First-principles data

[hybrid DFT (HSE06)] zincite (zinc(II) oxide), copper incorporated on the zinc sublattice (Cu_Zn), charge +1, spin 1, about C1 symmetry, nucleus: Zn with 4 O at 1.95 to 2.04 Å, 3.21 Å from the atom with the most spin, mean of 3 alike (remark: the isotropic part lacks core polarization): ⁶⁷Zn isotropic hyperfine interaction A_iso = -3.35 MHz, axial hyperfine parameter b(⁶⁷Zn) (where A∥ = a + 2b) = -0.36 MHz
[r²SCAN on HSE06 geometries] InGaZnO4 [P2/m], Mn on Ga's site, Ga and Zn ordered in rows, charge +1, spin 3/2, about Cs symmetry, nucleus: Zn with 4 O at 1.96 to 2.04 Å, 3.36 Å from the atom with the most spin, mean of 2 alike (remark: the isotropic part lacks core polarization): ⁶⁷Zn isotropic hyperfine interaction A_iso = 3.58 MHz, axial hyperfine parameter b(⁶⁷Zn) (where A∥ = a + 2b) = 0.28 MHz